## Sr2AsI (space group R-3m), +1.5% uniaxial strain along [1-100]
CHGNet 0.3.0+D3(BJ) (machine-learned potential) results
remark: without LO-TO splitting
highest-frequency Γ mode without LO–TO splitting: 135 cm^-1

## NaAuCdSiS2Se2 (space group P1), lattice fixed to that of NaAgCdSiS2Se2
HISS results
theoretical band-gap energy: 2.53 eV